Calculated properties

formula & theory & remark & result \\
\hline
isolated Ta adatom at a close-packed step edge of Ni(100) & transition-state theory on RPBE & the same calculation in r2SCAN+rVV10 missed its lab check on barriers; the adatom is metastable, as it's lower once it enters or rearranges the surface; the prefactor is assumed, and may be tenfold off & rate constant k(25 °C) per path for descent of the step by the exchange mechanism 170000 s⁻¹; rate constant k(100 °C) per path for descent of the step by the exchange mechanism 4.5e+06 s⁻¹; rate constant k(250 °C) per path for descent of the step by the exchange mechanism 2e+08 s⁻¹; rate constant k(400 °C) per path for descent of the step by the exchange mechanism 1.6e+09 s⁻¹ \\
W monomer at an A step (square microfacet) on Os(0001) & transition-state theory on PBEsol with r²SCAN+rVV10's prefactor & the same calculation in r2SCAN+rVV10 missed its lab check on barriers; the prefactor is assumed, and may be tenfold off & rate constant k(25 °C) per path for descent of the step by the exchange mechanism 1.1e-05 s⁻¹; rate constant k(100 °C) per path for descent of the step by the exchange mechanism 0.034 s⁻¹; rate constant k(250 °C) per path for descent of the step by the exchange mechanism 320 s⁻¹; rate constant k(400 °C) per path for descent of the step by the exchange mechanism 52000 s⁻¹ \\
Sn monomer at an A step (square microfacet) on Ag(111) & transition-state theory on PBEsol with r²SCAN+rVV10's prefactor & the same calculation in r2SCAN+rVV10 missed its lab check on barriers; the prefactor is assumed, and may be tenfold off; only a scale, as the barrier is under 3 kT & rate constant k(25 °C) per path for descent of the step by the exchange mechanism 1.5e+11 s⁻¹; rate constant k(100 °C) per path for descent of the step by the exchange mechanism 2.4e+11 s⁻¹; rate constant k(250 °C) per path for descent of the step by the exchange mechanism 4e+11 s⁻¹; rate constant k(400 °C) per path for descent of the step by the exchange mechanism 5.3e+11 s⁻¹ \\
isolated Ir adatom at a close-packed step edge of V(110) & transition-state theory on r²SCAN+rVV10 with PBEsol's prefactor & this method missed its lab check on barriers; the prefactor is assumed, and may be tenfold off & rate constant k(25 °C) per path for descent of the step by the exchange mechanism 6e+06 s⁻¹; rate constant k(100 °C) per path for descent of the step by the exchange mechanism 7.2e+07 s⁻¹; rate constant k(250 °C) per path for descent of the step by the exchange mechanism 1.2e+09 s⁻¹; rate constant k(400 °C) per path for descent of the step by the exchange mechanism 5.9e+09 s⁻¹ \\
a single Ru adatom at an A step (with a square microfacet), with Sn in every third site of its edge, of Ru(0001) & transition-state theory on RPBE with PBEsol's prefactor & the same calculation in r2SCAN+rVV10 missed its lab check on barriers; the adatom is metastable, as it's lower once it enters or rearranges the surface; functionals disagree on its spin; the added element's arrangement is assumed; the prefactor is assumed, and may be tenfold off & rate constant k(25 °C) per path for descent of the step by the exchange mechanism 71000 s⁻¹; rate constant k(100 °C) per path for descent of the step by the exchange mechanism 2.5e+06 s⁻¹; rate constant k(250 °C) per path for descent of the step by the exchange mechanism 1.4e+08 s⁻¹; rate constant k(400 °C) per path for descent of the step by the exchange mechanism 1.3e+09 s⁻¹ \\
single Ir adatom at a B-type step on Ir(111) with Ti in every other edge site & transition-state theory on RPBE with r²SCAN+rVV10's prefactor & the same calculation in r2SCAN+rVV10 missed its lab check on barriers; the adatom is metastable, as it's lower once it enters or rearranges the surface; the added element's arrangement is assumed; the prefactor is assumed, and may be tenfold off & rate constant k(25 °C) per path for descent of the step by the exchange mechanism 3.1e+08 s⁻¹; rate constant k(100 °C) per path for descent of the step by the exchange mechanism 1.9e+09 s⁻¹; rate constant k(250 °C) per path for descent of the step by the exchange mechanism 1.5e+10 s⁻¹; rate constant k(400 °C) per path for descent of the step by the exchange mechanism 4.8e+10 s⁻¹ \\
Mn monomer at an A step (square microfacet) on Zn(0001) & transition-state theory on r²SCAN+rVV10 & this method missed its lab check on barriers; the adatom is metastable, as it's lower once it enters or rearranges the surface; the prefactor is assumed, and may be tenfold off & rate constant k(25 °C) per path for descent of the step by the exchange mechanism 1.2e+11 s⁻¹ \\
one adsorbed aluminum atom at a step with a triangular microfacet (B type) on the (0001) surface of rhenium & transition-state theory on PBEsol with r²SCAN+rVV10's prefactor & the same calculation in r2SCAN+rVV10 missed its lab check on barriers; the prefactor is assumed, and may be tenfold off & rate constant k(25 °C) per path for descent of the step by the exchange mechanism 0.00014 s⁻¹; rate constant k(100 °C) per path for descent of the step by the exchange mechanism 0.28 s⁻¹; rate constant k(250 °C) per path for descent of the step by the exchange mechanism 1600 s⁻¹; rate constant k(400 °C) per path for descent of the step by the exchange mechanism 200000 s⁻¹ \\
isolated Ag adatom at a close-packed step edge of Au(100) & transition-state theory on RPBE with r²SCAN+rVV10's prefactor & the same calculation in r2SCAN+rVV10 missed its lab check on barriers; the prefactor is assumed, and may be tenfold off & rate constant k(25 °C) per path for descent of the step by the exchange mechanism 75000 s⁻¹; rate constant k(100 °C) per path for descent of the step by the exchange mechanism 2.5e+06 s⁻¹; rate constant k(250 °C) per path for descent of the step by the exchange mechanism 1.3e+08 s⁻¹; rate constant k(400 °C) per path for descent of the step by the exchange mechanism 1.2e+09 s⁻¹ \\
one adsorbed molybdenum atom at a step with a triangular microfacet (B type) on the (0001) surface of magnesium & transition-state theory on PBEsol with r²SCAN+rVV10's prefactor & the same calculation in r2SCAN+rVV10 missed its lab check on barriers; the adatom is metastable, as it's lower once it enters or rearranges the surface; functionals disagree on its spin; the prefactor is assumed, and may be tenfold off; only a scale, as the barrier is under 3 kT & rate constant k(25 °C) per path for descent of the step by the exchange mechanism 6.5e+11 s⁻¹; rate constant k(100 °C) per path for descent of the step by the exchange mechanism 7e+11 s⁻¹; rate constant k(250 °C) per path for descent of the step by the exchange mechanism 7.8e+11 s⁻¹; rate constant k(400 °C) per path for descent of the step by the exchange mechanism 8.2e+11 s⁻¹ \\
a single Hf adatom at an A step (with a square microfacet) of Pd(111) & transition-state theory on RPBE with PBEsol's prefactor & the same calculation in r2SCAN+rVV10 missed its lab check on barriers; the adatom is metastable, as it's lower once it enters or rearranges the surface; the slab's magnetism may be an artefact; the prefactor is assumed, and may be tenfold off & rate constant k(25 °C) per path for descent of the step by the exchange mechanism 1.7e+09 s⁻¹; rate constant k(100 °C) per path for descent of the step by the exchange mechanism 7.3e+09 s⁻¹; rate constant k(250 °C) per path for descent of the step by the exchange mechanism 3.8e+10 s⁻¹; rate constant k(400 °C) per path for descent of the step by the exchange mechanism 9.5e+10 s⁻¹ \\